Computed values

- Pb1 Sr3 Te4 (1 1 0) (space group P4/mmm), 16.4 Å film: DFT (PBEsol) electron affinity χ 3.16 eV
- Hf2 Se6 Sn1 (space group C2/m), 2D slab, 1 layer: r²SCAN+D3(BJ) electron affinity χ 5.37 eV
- Al1 Ga1 In3 Sb5 (1 0 0) (space group Imm2), 9.0 Å film: hybrid DFT (HSE06) electron affinity χ 3.81 eV
- D4-ordered silver antimony telluride (1 1 0), 12.0 Å film: DFT (r2SCAN) electron affinity χ 4.03 eV
- Ba1 Cl1 N3 (0 1 0) (space group P2$_{1}$/m), 8.9 Å film: HISS electron affinity χ 0.99 eV
- Cd1 Pb1 S4 Sn2 (space group Pm), 2D slab, 1 layer: HISS (remark: doubtful) electron affinity χ 2.68 eV
- barium pyrovanadate (1 1 0) (space group C2/m), 18.5 Å film: DFT-LDA electron affinity χ 2.58 eV
- scandium(III) telluride (0 1 0) (space group C2/m), 6.1 Å film: hybrid DFT (HSE06) electron affinity χ 3.83 eV
- YScO3 (space group R-3), (10-11) surface, 18.2 Å film: HSE03+SOC electron affinity χ 1.29 eV
- Hf2 S1 Se5 Sn1 (space group Cm), 2D slab, 1 layer: HISS electron affinity χ 5.51 eV
- CaSb (space group R3m), (11-20) surface, 7.2 Å film: HISS electron affinity χ 3.68 eV
- B2 La1 N1 Rh2 (1 0 0) (space group I4/mmm), 3.9 Å film: hybrid DFT (HSE06) (remark: doubtful: this k-mesh is coarse for a metal) electron affinity χ 3.82 eV
- CuAlSe2 (space group P42/m), (101) surface, 16.7 Å film: r²SCAN+D3(BJ) electron affinity χ 3.57 eV
- strontium nitride hydride (10$\bar{1}$0) (space group R$\bar{3}$m), 5.4 Å film: hybrid DFT (HSE06) electron affinity χ 1.94 eV
- In1 S1 Sb1 Se2 (space group P3m1), 2D slab, 2 layers: r²SCAN+D3(BJ) (remark: doubtful) electron affinity χ 4.31 eV
- Cl2 Pt1 Te1, neutral tellurium-on-platinum antisite in a sheet, 32-atom cell: DFT (PBEsol) electron affinity χ 5.25 eV